First-principles data

When electrons in ordered ZnTe₀.₇₅Se₀.₂₅ [P4̄3m] is calculated with PBEsol on HSE06 bands+SOC, the phonon cutoff energy is 27 meV.
When CsC2N5 [C2/c] is calculated with r²SCAN, the electronic dielectric constant is 2.50, the ionic dielectric constant is 2.09, the refractive index (RI) is 1.58, the optical anisotropy Δn is 0.312, the sub-bandgap reflectance is 0.051 and the electronic polarizability αe is 11.0 Å³ per formula unit.
We ran r²SCAN+rVV10 on calcium bismuth sulfide (CaBi₂S₄) [Pnma] (evaluated at temperature T = 300 K) and found that its median vg (heat carriers, highest-κ direction) is 1.3 km/s and its median relaxation time of heat-carrying phonons along the highest-κ direction is 7.1 ps.
We ran HSE06+SOC on holes in monticellite (CaMgSiO4) [Pnma] and found that its max. power factor/τ (T = 300 K) is 14 ×10¹⁰ W/(m K² s), its max. power factor/τ (T = 600 K) is 23 ×10¹⁰ W/(m K² s) and its max. power factor/τ (T = 900 K) is 26 ×10¹⁰ W/(m K² s).
When P [Pm] is calculated with r²SCAN and r²SCAN+rVV10, the static dielectric constant κ is 8. Measurements on P (phase not stated) find a static permittivity of 4.1.
When Ag₂CdSiSe₃S [Cm] is calculated with r²SCAN+rVV10, the phonon free energy Fph(50 K) is 29 meV atom⁻¹, the phonon free energy Fph(100 K) is 21 meV atom⁻¹, the phonon free energy Fph(200 K) is -5 meV atom⁻¹, the phonon free energy Fph(298 K) is -41 meV atom⁻¹, the phonon free energy Fph(600 K) is -197 meV atom⁻¹ and the phonon free energy Fph(1000 K) is -461 meV atom⁻¹.
We ran r²SCAN on strontium tantalum oxynitride [Cc] and found that its peak center of the strongest Raman line is 195 1/cm, its area percentage of the strongest Raman peak is 23, its scattering efficiency per unit path length and solid angle of the strongest Raman peak is 4500 ×10⁻⁹ per cm per sr, its sum of the scattering efficiencies of all Raman lines is 19000 ×10⁻⁹ per cm per sr and its mean optical dielectric constant is 6.08.
When potassium nitrite [Cm] is calculated with r²SCAN, the averaged K self-IFC is 39 N/m, the averaged N self-IFC is 582 N/m and the averaged O self-IFC is 336 N/m.